Zr3GaN (Cmcm), temperature: 1600
functional: PET-MAD, by classical dynamics at 300 K
linear CTE at room temperature (MD, universal potential): 8.9 ppm/K

Ca2Rh3Sb (R-3m, no. 166), temperature: 1600
functional: PET-MAD, by classical dynamics at 300 K
linear CTE at room temperature (MD, universal potential): 13.2 ppm/K

Sc2ZrN3 (Immm), temperature: 1600
functional: PET-MAD, by classical dynamics at 300 K
linear CTE at room temperature (MD, universal potential): 9.0 ppm/K

Ca4Mn2O7 (Cmce), temperature: 1600
functional: PET-OMat, by classical dynamics at 300 K
linear CTE at room temperature (MD, universal potential): 16.6 ppm/K